Computed values

Formula & Case & Method & Remark & ΣE(isolated products) − ΣE(isolated reactants) [eV] & E$_{des}$ of the gaseous product [eV] \\
\hline
Ge(100)(2×1) with two H atoms per dimer (one on each Ge) & etch step (*Ge)2(*GeH)Ge• + SF4(g) → (*Ge)2(*GeH)GeF + SF3(g) (the dangling bond taking F from SF4), cell area 1.28 nm² & r2SCAN+rVV10 & not checked against measurements; a structure isn't fully relaxed & -0.77 & 0.45 \\